Na3CrO4 (I-42m) was studied in DFT (PBEsol), where its DOS within ~0.2 eV of E_F equals 0.581 states/eV per atom, its spin polarisation of the electronic states near the Fermi level equals 100 %, its polycrystalline shear modulus in the Voigt-Reuss-Hill approximation equals 17.82 GPa, its isotropic Young's modulus in the Voigt–Reuss–Hill (VRH) scheme equals 47.76 GPa, its elastic tensor component C11 equals 72.37 GPa and its elastic tensor component C12 equals 36.60 GPa. Within r2SCAN meta-GGA, TaWMoP3 (tantalum tungsten molybdenum phosphide) (R3, no. 146) is found to have a lattice parameter along the a axis of 5.653 Å and a unit-cell parameter c of 9.674 Å. Within r2SCAN+rVV10, a free-standing 2D crystal of Nb3TeCl7 (P-3m1, no. 164) (number of layers: 2) is found to have a directionally averaged hole effective mass (harmonic mean) of 2.777 m₀. Within OFR2, Vac_Sn^× (4-fold site) in Au2Sn3 intermetallic (P63/mmc, no. 194) (supercell of 40 atoms, under tin-rich conditions) (remark: doubtful: it includes the strain energy of another functional's geometry) is found to have a defect formation energy of 0.61 eV. Within r2SCAN meta-GGA, PbSn2SSe2 (Fmmm, no. 69) is found to have an elastic tensor component C44 of 11.31 GPa, a ν_VRH of 0.292, a longitudinal acoustic velocity (polycrystalline average) of 3.700 km s⁻¹, a transverse wave speed c_T in a polycrystalline solid of 2.005 km s⁻¹ and a Debye temperature from elastic wave velocities of 221.8 K. Mo_Mg in AlB2-type MgB2 (P6/mmm, no. 191) (1-in-8 replacement) was studied in DFT (PBEsol), where its DOS within ~0.4 eV of E_F equals 0.309 states/eV per atom. Within r2SCAN meta-GGA, the (11-20) face of MgCuAs (magnesium copper arsenide) (P3m1, no. 156) (6.2 Å thick film) is found to have a conduction band minimum below the vacuum level of 4.38 eV. Within PBE0, Te_S (site 1 of 3) in Cd5Zn3S3Se5 (P3m1, no. 156) (1-in-9 replacement) is found to have a computed maximum bandgap in the neighbourhood of the Fermi energy of 2.248 eV and a computed HOMO-LUMO gap of 2.248 eV. Within r2SCAN meta-GGA, NbMo2Rh intermetallic (Ama2, no. 40) is found to have a DOS within ~0.4 eV of E_F of 1.051 states/eV per atom. The (110) face of YbPtSb (ytterbium platinum antimonide) (F-43m, no. 216) (6.9 Å thick film) was studied in HSE06 hybrid DFT, where its computed band gap equals 0.00 eV. Ba3W2O9 (barium tungsten oxide) (R-3c, no. 167) was studied in r2SCAN+rVV10, where its formation enthalpy equals -2.98 eV per atom. Zn_In in Ca2Au3InGa4 intermetallic (P-4m2, no. 115) (1-in-4 replacement) was studied in DFT (PBEsol), where its energy of substitution equals -0.02 eV.